Computed values

## Pb2Mg5Se7 (R-3m, #166)
r²SCAN+rVV10 results
Debye sound velocity: 2.87 km/s
fastest elastic wave speed in any crystal direction: 4.70 km/s
minimum sound velocity over all directions: 2.39 km/s
characteristic acoustic impedance of the polycrystalline material: 25.5 MRayl
minimum lattice thermal conductivity at 300 K (Cahill model): 0.63 W/m-K

## CuAlSnS4 (Imma)
r2SCAN results
Debye sound velocity: 3.58 km/s
fastest elastic wave speed in any crystal direction: 6.38 km/s
minimum sound velocity over all directions: 2.55 km/s
characteristic acoustic impedance of the polycrystalline material: 24.9 MRayl
minimum lattice thermal conductivity at 300 K (Cahill model): 0.86 W/m-K

## NaMn2AlO6 (C2/m, #12)
r²SCAN+rVV10 results
Debye sound velocity: 3.28 km/s
fastest elastic wave speed in any crystal direction: 9.48 km/s
minimum sound velocity over all directions: 1.93 km/s
characteristic acoustic impedance of the polycrystalline material: 26.0 MRayl
minimum lattice thermal conductivity at 300 K (Cahill model): 1.31 W/m-K

## Cs2NaTlF6 (Fm-3m, #225)
r2SCAN results
Debye sound velocity: 2.17 km/s
fastest elastic wave speed in any crystal direction: 3.51 km/s
minimum sound velocity over all directions: 1.93 km/s
characteristic acoustic impedance of the polycrystalline material: 19.4 MRayl
minimum lattice thermal conductivity at 300 K (Cahill model): 0.57 W/m-K